First-principles data

[r²SCAN] MgZr3C2 (10-10) (space group No. 194), outermost layer 0.5 Mg (out of MgZr), subsurface Zr (out of ZrC), C (out of ZrC), Mg0.5Zr (out of MgZr) and ZrC: azimuthally averaged tensile surface stress = 0.9 N/m
[DD-RSH-CAM] orthorhombic perovskite YGaO3, point defect Ga_Y (remark: further charges may be stable): (+2/+1) charge transition level above the VBM = 1.10 eV, (+2/+1) charge transition level below the CBM = 5.90 eV, (+1/0) charge transition level above the VBM = 1.32 eV, (+1/0) charge transition level below the CBM = 5.68 eV, (0/-2) charge transition level above the VBM = 5.59 eV, (0/-2) charge transition level below the CBM = 1.41 eV
[r²SCAN] La3MnFeS7 (10-10) (space group No. 173), outermost layer a half layer of Mn, subsurface S: specific surface energy = 0.77 J/m^2
[r²SCAN+rVV10 with HSE06 band edges] SrCaSe2 (space group No. 129), point defect Se_i: unpaired electron number in the q = +1 state = 1, unpaired electron number in the q = 0 state = 0.00